Calculated properties

PBEsol predicts that HfZrSiN4 in I212121 has a density of 6.821 g/cm³, a mean distance to the nearest neighbour of 1.844 Å, a lattice constant a of 6.594 Å, a lattice constant b of 7.209 Å, a lattice constant c of 7.249 Å and a mean distance from Zr to its 4 nearest neighbours of 2.117 Å.
PBEsol predicts that Ti3ZrCrN5 in Cm has a density of 6.103 g/cm³, a mean distance to the nearest neighbour of 2.055 Å, a lattice constant a of 9.504 Å, a lattice constant b of 4.296 Å, a lattice constant c of 6.719 Å and a β of the conventional cell of 134.9 °.
PBEsol gives Na3LiF4 in Pm-3m a density of 2.737 g/cm³, a mean distance to the nearest neighbour of 2.259 Å, a lattice constant a of 4.517 Å, a mean distance from Li to its 6 nearest neighbours of 2.259 Å and a mean distance from Na to its 6 nearest neighbours of 2.259 Å.
PBEsol gives La2AlGaO6 in R-3 a density of 6.950 g/cm³, a mean distance to the nearest neighbour of 2.014 Å, a lattice constant a of 5.439 Å, a lattice constant c of 13.16 Å, a mean distance from Ga to its 6 nearest neighbours of 1.973 Å and a mean distance from Al to its 6 nearest neighbours of 1.902 Å.
PBE gives Ga3Al3Sb3Bi2As in Cm a density of 5.314 g/cm³, a mean distance to the nearest neighbour of 2.625 Å, a lattice constant a of 7.599 Å, a lattice constant b of 13.18 Å, a lattice constant c of 7.601 Å and a β of the conventional cell of 109.4 °.
PBEsol predicts that TiV2NbO8 in Pmmm has a density of 4.937 g/cm³, a mean distance to the nearest neighbour of 1.950 Å, a lattice constant a of 2.924 Å, a lattice constant b of 6.503 Å, a lattice constant c of 6.555 Å and a mean distance from V to its 6 nearest neighbours of 1.960 Å.
PBEsol gives Cs6OBr3Cl in R-3c a density of 4.053 g/cm³, a mean distance to the nearest neighbour of 3.104 Å, a lattice constant a of 13.61 Å, a lattice constant c of 16.69 Å, a mean distance from Cl to its 6 nearest neighbours of 3.393 Å and a mean distance from Br to its 6 nearest neighbours of 3.673 Å.
LDA predicts that Hg4SeSTe2 in Pm has a density of 8.087 g/cm³, a mean distance to the nearest neighbour of 2.622 Å, a mean distance from Se to its 4 nearest neighbours of 2.673 Å and a mean distance from S to its 4 nearest neighbours of 2.577 Å.
PBEsol predicts that NiSn4 in Ccce has a density of 7.983 g/cm³, a mean distance to the nearest neighbour of 2.690 Å, a lattice constant a of 6.247 Å, a lattice constant b of 11.39 Å, a lattice constant c of 6.238 Å and a mean distance from Ni to its 8 nearest neighbours of 2.699 Å.
r2SCAN predicts that 2H-SiC in P63mc has a density of 3.223 g/cm³, a mean distance to the nearest neighbour of 1.882 Å, a mean distance from Si to its 4 nearest neighbours of 1.886 Å and a mean distance from C to its 4 nearest neighbours of 1.886 Å. Experimentally, SiC (P63mc) has a density of 3.2 g/cm³ (2H wurtzite, single crystal, X-ray density, X-ray diffraction).
rev-vdW-DF2 gives PbGeSe2 in I41/amd a density of 6.988 g/cm³, a mean distance to the nearest neighbour of 2.843 Å, a lattice constant a of 5.944 Å, a lattice constant c of 11.78 Å, a mean distance from Pb to its 6 nearest neighbours of 3.013 Å and a mean distance from Ge to its 6 nearest neighbours of 2.917 Å.
PBE+D3(BJ) predicts that Se5S in C2 has a density of 4.880 g/cm³, a mean distance to the nearest neighbour of 2.354 Å, a lattice constant a of 12.16 Å, a lattice constant b of 4.150 Å, a lattice constant c of 6.983 Å and a β of the conventional cell of 124.5 °.
PBEsol gives TiNbW2Al12 in I4/mmm a density of 5.697 g/cm³, a mean distance to the nearest neighbour of 2.683 Å, a lattice constant a of 5.377 Å, a lattice constant c of 16.78 Å, a mean distance from Ti to its 12 nearest neighbours of 2.785 Å and a mean distance from Nb to its 12 nearest neighbours of 2.792 Å.
r2SCAN gives L12-ordered Cu3Ag a density of 9.578 g/cm³, a mean distance to the nearest neighbour of 2.635 Å, a mean distance from Ag to its 12 nearest neighbours of 2.635 Å and a mean distance from Cu to its 12 nearest neighbours of 2.635 Å.
PBEsol gives KLiTaNbO6 in C2 a density of 5.031 g/cm³, a mean distance to the nearest neighbour of 2.031 Å, a lattice constant a of 5.258 Å, a lattice constant b of 9.547 Å, a lattice constant c of 5.470 Å and a β of the conventional cell of 90.87 °.
PBEsol predicts that HfWVIrO8 in Pmmm has a density of 9.114 g/cm³, a mean distance to the nearest neighbour of 1.965 Å, a lattice constant a of 3.135 Å, a lattice constant b of 6.527 Å, a lattice constant c of 6.532 Å and a mean distance from V to its 6 nearest neighbours of 2.021 Å.
PBEsol predicts that FeRu3 in Pm-3m has a density of 11.77 g/cm³, a mean distance to the nearest neighbour of 2.617 Å, a lattice constant a of 3.700 Å, a mean distance from Ru to its 12 nearest neighbours of 2.617 Å and a mean distance from Fe to its 12 nearest neighbours of 2.617 Å.
PBE predicts that ZnCdSn2O6 in Cm has a density of 6.203 g/cm³, a mean distance to the nearest neighbour of 2.052 Å, a lattice constant a of 12.52 Å, a lattice constant b of 3.293 Å, a lattice constant c of 6.865 Å and a β of the conventional cell of 104.8 °.
PBE gives ZrHfTi2O8 in P2 a density of 5.238 g/cm³, a mean distance to the nearest neighbour of 1.963 Å, a lattice constant a of 5.511 Å, a lattice constant b of 5.523 Å, a lattice constant c of 5.818 Å and a β of the conventional cell of 118.0 °.
r2SCAN predicts that Pb3Sn2Se5 in C2/m has a density of 7.274 g/cm³, a mean distance to the nearest neighbour of 3.037 Å, a lattice constant a of 14.36 Å, a lattice constant b of 4.325 Å, a lattice constant c of 10.60 Å and a β of the conventional cell of 119.5 °.
PBEsol predicts that Ga2AlInO6 in R3 has a density of 6.226 g/cm³, a mean distance to the nearest neighbour of 1.935 Å, a lattice constant a of 5.086 Å, a lattice constant c of 13.47 Å, a mean distance from Al to its 6 nearest neighbours of 1.943 Å and a mean distance from In to its 6 nearest neighbours of 2.171 Å.
PBEsol gives PbSi3Sn4 in Cm a density of 5.403 g/cm³, a mean distance to the nearest neighbour of 2.631 Å, a lattice constant a of 14.48 Å, a lattice constant b of 4.364 Å, a lattice constant c of 7.565 Å and a β of the conventional cell of 99.90 °.
r2SCAN predicts that SnGe3Si8 in C2 has a density of 3.567 g/cm³, a mean distance to the nearest neighbour of 2.399 Å, a lattice constant a of 5.584 Å, a lattice constant b of 16.75 Å, a lattice constant c of 5.585 Å and a β of the conventional cell of 90.04 °.
PBE gives MgGeSi2N4 in I-4 a density of 3.730 g/cm³, a mean distance to the nearest neighbour of 1.881 Å, a lattice constant a of 4.849 Å, a lattice constant c of 7.919 Å, a mean distance from Mg to its 4 nearest neighbours of 2.196 Å and a mean distance from Ge to its 4 nearest neighbours of 2.317 Å.
PBEsol gives NaLiNb2O6 in R3 a density of 4.564 g/cm³, a mean distance to the nearest neighbour of 1.957 Å, a lattice constant a of 5.336 Å, a lattice constant c of 13.80 Å, a mean distance from Li to its 6 nearest neighbours of 2.205 Å and a mean distance from Na to its 6 nearest neighbours of 2.400 Å.
r2SCAN gives MgZn2CdO4 in Pm a density of 5.103 g/cm³, a mean distance to the nearest neighbour of 1.980 Å, a lattice constant a of 5.656 Å, a lattice constant b of 3.322 Å, a lattice constant c of 5.750 Å and a β of the conventional cell of 93.06 °.
PBE gives Si3Ge in P-4m2 a density of 3.080 g/cm³, a mean distance to the nearest neighbour of 2.385 Å, a mean distance from Ge to its 4 nearest neighbours of 2.414 Å and a mean distance from Si to its 4 nearest neighbours of 2.389 Å.
r2SCAN gives Al4InP3Sb2 in Cm a density of 3.740 g/cm³, a mean distance to the nearest neighbour of 2.445 Å, a lattice constant a of 13.69 Å, a lattice constant b of 4.124 Å, a lattice constant c of 10.11 Å and a β of the conventional cell of 119.6 °.
PBEsol gives ZrTiSi2O8 in P-4m2 a density of 2.036 g/cm³, a mean distance to the nearest neighbour of 1.668 Å, a lattice constant a of 5.704 Å, a lattice constant c of 8.103 Å, a mean distance from Ti to its 4 nearest neighbours of 1.805 Å and a mean distance from Zr to its 4 nearest neighbours of 1.937 Å.
PBEsol predicts that TiZrO4 in P4/nbm has a density of 5.419 g/cm³, a mean distance to the nearest neighbour of 1.913 Å, a lattice constant a of 5.060 Å, a lattice constant c of 4.861 Å and a mean distance from Ti to its 4 nearest neighbours of 1.859 Å. When TiZrO4 (orthorhombic, Pbcn) is measured, the density is 5.15 g/cm³ (theoretical density from unit cell).
PBEsol gives Ni2CuAg3 in Amm2 a density of 10.21 g/cm³, a mean distance to the nearest neighbour of 2.577 Å, a lattice constant a of 3.821 Å, a lattice constant b of 3.822 Å, a lattice constant c of 11.24 Å and a mean distance from Cu to its 12 nearest neighbours of 2.695 Å.
PBEsol predicts that SnPb2CGe2 in C2 has a density of 7.429 g/cm³, a mean distance to the nearest neighbour of 2.498 Å, a mean distance from Sn to its 4 nearest neighbours of 2.460 Å and a mean distance from Pb to its 4 nearest neighbours of 2.622 Å.